- a-InGaO (In:Ga = 2:1), In atom (bonded to 6 O at 2.08 to 2.51 Å), melt-quench model no. 1, without defects: LAK on r2SCAN geometries (remark: such values missed their lab check, which had only other elements; a learned potential made the glass; the sign means little, as η is near 1) C_Q(¹¹⁵In) 200 MHz
- InGaZnO₄ in the amorphous state, O atom (bonded to 2 Ga and 1 Zn; 3.23 Å from the defect) at an O vacancy (charge 0; the missing O was bonded to 2 In, 1 Ga and 1 Zn; nearest metals In at 1.9 Å, Zn at 2.0 Å, Ga at 2.0 Å, In at 2.1 Å and Zn at 3.3 Å): r²SCAN (remark: such values missed their lab check; a learned potential made the glass) NQCC C_Q for ¹⁷O 4.34 MHz, asymmetry parameter η of the electric field gradient tensor 0.31
- gas-phase dissociation In(CH2tBu)Cl2⁺ → InCl2⁺ + CH2tBu: ωB97M-V//ωB97X-D3(BJ) (remark: not checked against measurements; the ion is at best metastable) D(0 K) 1.63 eV
- Si₂Cl₆ on AlN(0001) with 75% of top Al sites capped by NH₂ and 25% by NH₃, undissociated, 1.00 molecules/nm²: HSE06-D3//r2SCAN+rVV10 (remark: not checked against measurements; the slab has an unscreened polarization field; at best metastable, as a reacted form is lower in r2SCAN+rVV10) adsorbate binding energy Eb (more negative = stronger binding) -0.63 eV